{"compound": "hydroxylated monoclinic HfO2(-111), with 2.3 terminal OH and 2.3 bridging OH per nm²", "system": "surface Hf atom (bonded to 6 O, and to Cl of the adsorbate; 1.5 Å below the adsorbate-free surface's top heavy atom; one of 2 alike) beside reacted SiCl2 (split into ClSi (on Hf and O) and Cl (on Hf)), coverage 0.76 per nm²", "method": "r²SCAN ΔSCF on r²SCAN+rVV10 geometries", "remark": "its lab check passed, but had no case like this; its calibration, in a metal, may not carry over; other products may be lower; less sure for a transition metal in a compound", "Hf 4f7/2 core-electron binding energy (CEBE) from the adsorbate-free substrate's vacuum level on a scale anchored to one measured line [eV]": 21.42}